First-principles data

- trigonal Rb2AgRhCl6 in P-3m1, trigonal: r²SCAN+rVV10 heat of formation -1.46 eV per atom
- orthorhombic ScNbO4 in Cmcm, orthorhombic: DFT-r2SCAN heat of formation -3.31 eV per atom
- cubic Ba2TiSnO6 in Fm-3m, cubic: DFT-r2SCAN heat of formation -2.94 eV per atom
- orthorhombic GdUTe4 in Imm2, orthorhombic: DFT-r2SCAN heat of formation -1.24 eV per atom
- monoclinic NiV2S4 in C2/m, monoclinic: DFT-r2SCAN heat of formation -1.02 eV per atom
- rhombohedral CdAlSbS in R3m, rhombohedral: HSE06+D3 heat of formation -0.51 eV per atom
- orthorhombic Fe5CoGa2 in Pbam, orthorhombic: DFT-r2SCAN heat of formation -0.13 eV per atom
- orthorhombic Y3Bi2Te in Immm, orthorhombic: DFT-r2SCAN heat of formation -1.29 eV per atom
- rhombohedral RaGeO3 in R-3m, rhombohedral: DFT-r2SCAN heat of formation -2.32 eV per atom
- β-CuB4O7: r²SCAN+U heat of formation -2.35 eV per atom
- hexagonal Nb2Fe3Ga in P63/mmc, hexagonal: DFT-r2SCAN heat of formation -0.19 eV per atom
- Ba6Pd2Ag in P-31m: DFT-r2SCAN heat of formation -0.35 eV per atom
- hexagonal NbGeH in P-6m2, hexagonal: DFT-r2SCAN heat of formation -0.36 eV per atom
- tetragonal Ni5Rh4 in I4/mmm, tetragonal: DFT (LDA) heat of formation 0.05 eV per atom
- tetragonal Al2WO6 in P42/mnm, tetragonal: DFT-r2SCAN heat of formation -2.85 eV per atom
- monoclinic Ba2Bi2O5 in P21/c, monoclinic: DFT-HSE06 heat of formation -1.90 eV per atom
- BaY2Si2O7F2 in P-1: DFT-r2SCAN heat of formation -3.66 eV per atom
- tetragonal PdPtTe in P4/nmm, tetragonal: r²SCAN+rVV10 heat of formation -0.09 eV per atom
- hexagonal BaYZn2Ge2 in P63/mmc, hexagonal: DFT-r2SCAN heat of formation -0.66 eV per atom
- orthorhombic La4O4Se2S in Amm2, orthorhombic: DFT-r2SCAN heat of formation -3.15 eV per atom
- cubic La3Ir3O11 in Pn-3, cubic: DFT-r2SCAN heat of formation -2.21 eV per atom
- monoclinic Ca2P2Se6 in P21/c, monoclinic: DFT-r2SCAN heat of formation -1.05 eV per atom
- Nb3Se2 in I4/mmm: vdW-DF3-opt2 heat of formation -0.62 eV per atom
- kagome-staircase Ni3V2O8: r²SCAN+U+rVV10 heat of formation -1.88 eV per atom